{"compound": "Ba2AgIn2", "space_group": "C2/m", "method": "r2SCAN", "optical dielectric constant (real part, 633 nm)": -1.7, "imaginary part of the dielectric function at 633 nm": 13}
{"compound": "DyCuPb", "space_group": "P63/mmc", "method": "r2SCAN", "optical dielectric constant (real part, 633 nm)": -4.2, "imaginary part of the dielectric function at 633 nm": 17}